SiI3CH3* on TiSi2(131) (C54 phase, Si/Ti termination, cell with a < b < c) by RPBE//rev-vdW-DF2 (remark: the same calculation in rev-vdW-DF2 missed its lab check on binding energies; an adsorbate has partly split; some starts fell apart, so it may be short-lived) → adsorption free energy in the harmonic approximation at 200 °C and 10 Pa 0.38 eV, adsorption free energy in the harmonic approximation at 300 °C and 10 Pa 0.63 eV, adsorption free energy in the harmonic approximation at 400 °C and 10 Pa 0.89 eV
Al(CH3)Cl2 on Al/Ru-terminated RuAl(110) by rev-vdW-DF2 (remark: this method missed its lab check on binding energies) → adsorption free energy in the harmonic approximation at 200 °C and 10 Pa -0.81 eV, adsorption free energy in the harmonic approximation at 300 °C and 10 Pa -0.55 eV, adsorption free energy in the harmonic approximation at 400 °C and 10 Pa -0.29 eV
CH3CHNCH3 adsorbed on Al/Cu-terminated θ-CuAl2(101) by optB88-vdW//rev-vdW-DF2 (remark: the same calculation in rev-vdW-DF2 missed its lab check on binding energies) → adsorption free energy in the harmonic approximation at 200 °C and 10 Pa -0.03 eV, adsorption free energy in the harmonic approximation at 300 °C and 10 Pa 0.26 eV, adsorption free energy in the harmonic approximation at 400 °C and 10 Pa 0.54 eV
cyclo-CH2CH2CH2CH2CH2 adsorbed on Ir(100) by rev-vdW-DF2 (remark: this method missed its lab check on binding energies) → adsorption free energy in the harmonic approximation at 200 °C and 10 Pa 0.44 eV, adsorption free energy in the harmonic approximation at 300 °C and 10 Pa 0.69 eV, adsorption free energy in the harmonic approximation at 400 °C and 10 Pa 0.93 eV
SiH4 adsorbed on the Si-terminated HfSi(210) surface (b < c < a) by r²SCAN+rVV10//rev-vdW-DF2 (remark: the same calculation in rev-vdW-DF2 missed its lab check on binding energies) → adsorption free energy in the harmonic approximation at 200 °C and 10 Pa -0.13 eV, adsorption free energy in the harmonic approximation at 300 °C and 10 Pa 0.11 eV, adsorption free energy in the harmonic approximation at 400 °C and 10 Pa 0.35 eV
Al(Me-amd)I2/Ni2Al3(10-11) (Al-terminated), Me-amd: N,N'-dimethylacetamidinate by optB88-vdW//rev-vdW-DF2 (remark: the same calculation in rev-vdW-DF2 missed its lab check on binding energies; an adsorbate has partly split; some starts fell apart, so it may be short-lived) → adsorption free energy in the harmonic approximation at 200 °C and 10 Pa -1.19 eV, adsorption free energy in the harmonic approximation at 300 °C and 10 Pa -0.83 eV, adsorption free energy in the harmonic approximation at 400 °C and 10 Pa -0.48 eV
CH3CH(CH3)NCHCH3 adsorbed on Al-terminated NiAl(100) by rev-vdW-DF2 (remark: this method missed its lab check on binding energies) → adsorption free energy in the harmonic approximation at 200 °C and 10 Pa -0.99 eV, adsorption free energy in the harmonic approximation at 300 °C and 10 Pa -0.70 eV, adsorption free energy in the harmonic approximation at 400 °C and 10 Pa -0.41 eV